Calculated properties

CdPbPAs [R3m] was studied in DFT-PBEsol, where its c$_{13}$ equals 28.27 GPa, its c$_{33}$ equals 83.41 GPa, its c$_{44}$ equals 12.89 GPa, its Hill-averaged Poisson ratio equals 0.345, its polycrystalline P-wave velocity equals 3.439 km s⁻¹ and its polycrystalline transverse sound velocity equals 1.675 km s⁻¹.

CdZn$_5$S$_4$Se$_2$ [P3m1] was studied in DFT-PBEsol, where its c$_{13}$ equals 43.57 GPa, its c$_{33}$ equals 130.8 GPa, its c$_{44}$ equals 23.66 GPa, its Hill-averaged Poisson ratio equals 0.322, its polycrystalline P-wave velocity equals 4.755 km s⁻¹ and its polycrystalline transverse sound velocity equals 2.437 km s⁻¹.

Within DFT-PBEsol, Cd$_4$BeS$_5$ [I$\bar{4}$m2] is found to have a c$_{13}$ of 59.18 GPa, a c$_{33}$ of 93.32 GPa, a c$_{44}$ of 28.44 GPa, a Hill-averaged Poisson ratio of 0.354, a polycrystalline P-wave velocity of 4.538 km s⁻¹ and a polycrystalline transverse sound velocity of 2.155 km s⁻¹.

Within DFT-PBEsol, Mg$_2$Cd$_3$HgSe$_6$ [P3m1] is found to have a c$_{13}$ of 35.12 GPa, a c$_{33}$ of 77.25 GPa, a c$_{44}$ of 12.95 GPa, a Hill-averaged Poisson ratio of 0.364, a polycrystalline P-wave velocity of 3.628 km s⁻¹ and a polycrystalline transverse sound velocity of 1.677 km s⁻¹.

W$_2$IrRu [P4/mmm] was studied in DFT-PBEsol, where its c$_{13}$ equals 253.6 GPa, its c$_{33}$ equals 543.3 GPa, its c$_{44}$ equals 208.9 GPa, its intraband plasma frequency ω$_p$ (isotropic average) equals 7.702 eV, its intraband plasma frequency ω$_p$ (E ∥ ab) equals 8.313 eV and its Drude plasma frequency for light polarized along c equals 6.304 eV.

Within DFT-r2SCAN, W$_2$MoPt [P4/mmm] is found to have a c$_{13}$ of 261.9 GPa, a c$_{33}$ of 394.3 GPa, a c$_{44}$ of 185.2 GPa, a Hill-averaged Poisson ratio of 0.324, a polycrystalline P-wave velocity of 5.172 km s⁻¹ and a polycrystalline transverse sound velocity of 2.641 km s⁻¹.

TaIr [I41/amd] was studied in DFT-HSE06, where its c$_{13}$ equals 215.9 GPa, its c$_{33}$ equals 420.8 GPa, its c$_{44}$ equals 117.2 GPa, its Hill-averaged Poisson ratio equals 0.347, its polycrystalline P-wave velocity equals 4.741 km s⁻¹ and its polycrystalline transverse sound velocity equals 2.295 km s⁻¹.

Within DFT-PBEsol, CaLaZn [I4mm] is found to have a c$_{13}$ of 23.60 GPa, a c$_{33}$ of 48.82 GPa, a c$_{44}$ of 24.28 GPa, an intraband plasma frequency ω$_p$ (isotropic average) of 2.816 eV, an intraband plasma frequency ω$_p$ (E ∥ ab) of 3.390 eV and a Drude plasma frequency for light polarized along c of 0.892 eV.